Q: What does Eliashberg theory (on r²SCAN's linear response, with PBEsol's spin-orbit correction) give for CaTaN2 [R-3m] (spin-orbit: if heavy)?
A: The isotropic Migdal–Eliashberg critical temperature is 16.4 K, the anisotropic Migdal–Eliashberg critical temperature T_c (r²SCAN, SOC-corrected where applicable) is 16.7 K, the total EPC strength is 1.25, the r2SCAN logarithmically averaged phonon energy ħω_log, with the spin-orbit coupling correction if any is 17.8 meV, the r2SCAN electronic specific heat coefficient γ, including any spin-orbit correction is 6.49 mJ/(mol K²) and the r2SCAN London penetration depth λ_L in the clean limit, including any SOC correction is 55 nm.

Q: What does DFT-r2SCAN give for MgZn2-type TbRe2?
A: The mass density is 15.81 g/cm³, the energy above the convex hull of competing phases is -175 meV atom⁻¹ and the electronic density of states at the Fermi level N(E_F) is 0.73 per eV per atom.

Task: estimate the DFT-HSE06 result for Ag3Sn3Ge2P6 [#217].
Answer: calculated direct band gap 1.42 eV

Task: estimate the r²SCAN+rVV10 result for Rb6In23Sb17 [#143].
Answer: bulk modulus 34 GPa

Task: estimate the r²SCAN+U result for CaGdTiMoO6 [#4].
Answer: bulk modulus 152 GPa

Q: What does r²SCAN+rVV10 give for ordered Cd0.5Zn0.5Sb [#19]?
A: The bulk modulus is 52 GPa.

Task: estimate the DFT-HSE06 result for Ba11InSb2As7 [#45].
Answer: calculated direct band gap 1.54 eV

Q: What does DFT-HSE06 give for NdDyBiO4Br [#99]?
A: The mass density is 7.57 g/cm³ and the energy above the convex hull of competing phases is 34 meV atom⁻¹.